First-principles data

Hf6Te5SeS6, ultrathin sheet
functional: PBE
electron affinity: 4.90 eV

MgZnF4 [P-421m, #113], (100) surface plane, 4.7 Å thick film
functional: LDA
electron affinity: 4.76 eV

CdZnSe2 [P3m1, #156], (11-20) surface plane, 6.2 Å thick film
functional: PBEsol
electron affinity: 3.91 eV

SnSiO4 [P21212, #18], (010) surface plane, 7.4 Å thick film
functional: r2SCAN
electron affinity: 5.05 eV

Na2BrF [P4/mmm, #123], (110) surface plane, 14.0 Å thick film
functional: rSCAN
electron affinity: 1.75 eV

InGaSb2 [P3m1, #156], (11-20) surface plane, 9.1 Å thick film
functional: PBEsol
electron affinity: 3.90 eV

Mg3ZnS4 [P4/mmm], (110) surface, 10.2 Å film
functional: RPBE
electron affinity: 3.20 eV

Pt2SSe3 [Pm, #6], ultrathin sheet, 1L nanosheet
functional: r2SCAN+rVV10
remark: doubtful
electron affinity: 4.31 eV

Hf2ZrS2Se4 [Cm, #8], ultrathin sheet, 1L nanosheet
functional: r2SCAN+rVV10
remark: doubtful
electron affinity: 5.04 eV

Al2SeS [R3m, #160], ultrathin sheet, 1L nanosheet
functional: MS2
electron affinity: 3.95 eV

GeAsSe, ultrathin sheet
functional: r2SCAN
electron affinity: 3.72 eV

WSSe [P-3m1, #164], ultrathin sheet, 3 layers thick
functional: optB88-vdW
remark: doubtful
electron affinity: 4.49 eV

beta-Cu2HgI4, (101) surface plane, 16.7 Å thick film
functional: PBE
electron affinity: 4.41 eV

Pb2SnS2Se [P3m1, #156], (11-20) surface plane, 6.4 Å thick film
functional: HSEsol
electron affinity: 3.83 eV

stishovite (SiO2) [P42/mnm], (001) surface, 8.1 Å film
functional: r2SCAN+D3(BJ)-ATM
electron affinity: 3.63 eV
lab value: SiO2 (phase not stated): electron affinity = 0.9 eV

AlAs, (110) slab, ≈8 Å thick, As → Sb substitution at the outermost As sites
functional: HSE06
electron affinity: 4.04 eV